Simulation summary

With r2SCAN, we obtain for a (100)-oriented surface of OsSSb [P2_1/c] (S-terminated, with Os beneath, from the bulk band edges) an ionization potential of 5.13 eV.
Calculations on a (100)-oriented surface of AlCl4In [Pnma] (Cl-terminated, with AlCl2 and In beneath, from the bulk band edges) with r2SCAN+rVV10 yield an ionization potential of 7.28 eV.
Calculations on a (10-10)-oriented surface of BaCu2GeS4 [P3_121] (S-terminated, with S and BaCu beneath, from the bulk band edges) with HSE06 yield an ionization potential of 5.23 eV.
Calculations on a (001)-oriented surface of FeLa3O7 [Cmcm] (terminated by a half layer of LaFe, with 2 O beneath, from the bulk band edges) with HSE06 yield an ionization potential of 6.40 eV.